Computed values

crystal & case & theory & remark & W-W bond length (min) [angstrom] & maximum bond distance r$_{max}$(W–W) [angstrom] & interatomic distance of the W-B bond (substrate to adsorbate) [angstrom] \\
\hline
adsorbate-free W (110) facet & surface W atom (bonded to 10 W, and to B of the adsorbate; level with the adsorbate-free surface's top heavy atom) beside the adsorbed product of the step B2H6 → H* + B2H5* (B2H6 dissociates at its B-H bond), adsorption density 0.88 nm⁻² & r²SCAN+rVV10 & the product may have lower forms & 2.68 & 3.19 & 2.42 \\